compound & space group & case & theory & result \\
\hline
Al4P2AsSb & Amm2 & - & DFT (r2SCAN) & unit-cell parameter a 4.029 angstrom; cell length b 8.066 angstrom; lattice constant c 11.41 angstrom \\
titania(B) & #12 & bismuth-for-titanium substitution (Bi_Ti) (5-fold site), 1 in 12 & hybrid DFT (HSE06) & unit-cell parameter a 12.27 angstrom; cell length b 3.757 angstrom; lattice constant c 6.628 angstrom; average distance from the dopant site to its 5 nearest neighbors 2.123 angstrom; volume change per atom 3.637 % \\